Formula  Symmetry  Case  observed  Theory  Remark  Result
InGeI3  Cmcm, orthorhombic  neutral indium vacancy defect (Vac_{In}), 30-atom cell  -  r2SCAN+rVV10  -  calculated widest gap near the Fermi level 1.686 eV; calculated gap between filled and empty levels 0.000 eV
cadmium mercury telluride (Cd6HgTe7)  R3m, rhombohedral  neutral tellurium antisite on the cadmium site (Te_{Cd}) (site 5 of 6), 42-atom cell  -  sX-LDA  -  calculated widest gap near the Fermi level 0.552 eV; calculated gap between filled and empty levels 0.552 eV
Si2CN4  Aea2  -  -  HSE06 hybrid DFT  -  calculated widest gap near the Fermi level 5.783 eV; calculated gap between filled and empty levels 5.783 eV
GaAl6P4As3  Imm2, orthorhombic  neutral arsenic antisite on the phosphorus site (As_{P}) (site 2 of 2), 28-atom cell  -  DFT (PBEsol)  -  calculated widest gap near the Fermi level 1.031 eV; calculated gap between filled and empty levels 1.031 eV
magnesium zinc oxide (MgZn5O6)  Pm, monoclinic  silver incorporated on the zinc sublattice (Ag_{Zn}) (site 3 of 5), 1 in 10  -  HSE06 hybrid DFT  doubtful: the run may have ended in a false, metastable or unconverged electronic or spin state  calculated widest gap near the Fermi level 1.038 eV; calculated gap between filled and empty levels 0.000 eV
Rb2TiBrI5  I4mm, tetragonal  neutral iodine antisite on the bromine site (I_{Br}), 36-atom cell  -  HSE06 hybrid DFT  -  calculated widest gap near the Fermi level 1.858 eV; calculated gap between filled and empty levels 1.858 eV
ilmenite-type ZnTiO3  R-3  As substituting for Ti, 1 in 8  undoped ZnTiO3 (R-3): band gap 3.1 eV  DD-r2SCANH  -  calculated widest gap near the Fermi level 2.767 eV; calculated gap between filled and empty levels 1.734 eV; net spin moment of the cell 1 μB; largest spin moment on one atom 0.204 μB
MoSeTe  Imm2  Bi substituting for Se (site 2 of 2), 1 in 8  -  HSE06 hybrid DFT  -  calculated widest gap near the Fermi level 0.750 eV; calculated gap between filled and empty levels 0.000 eV
MgYCuP2  P3m1  -  -  TM  -  calculated widest gap near the Fermi level 0.260 eV; calculated gap between filled and empty levels 0.260 eV
GaAl4BN6  P3, trigonal  -  -  HSE06 hybrid DFT  -  calculated widest gap near the Fermi level 5.381 eV; calculated gap between filled and empty levels 5.381 eV
MnGa2O4  I-4  Al substituting for Ga (site 2 of 2), 1 in 10  -  HSE06 hybrid DFT  -  calculated widest gap near the Fermi level 2.779 eV; calculated gap between filled and empty levels 2.779 eV; net spin moment of the cell 25 μB; largest spin moment on one atom 4.306 μB
scandium indium aluminum nitride (Sc4InAlN6)  P2/m, monoclinic  cadmium incorporated on the aluminum sublattice (Cd_{Al}), 1 in 4  -  HSE06 hybrid DFT  -  calculated widest gap near the Fermi level 2.014 eV; calculated gap between filled and empty levels 0.000 eV